Simulation summary

Ba2Mg4Sn3Sb (P-4m2), substitutional Bi impurity at the Sb site, 1 in 4
functional: LDA
remark: doubtful
density of states within about 0.4 eV of the Fermi level: 0.249 states/eV per atom

Cs4BeP2 (R-3m), (11-20) surface, 12.0 Å film
functional: HLE17
electron affinity: 1.61 eV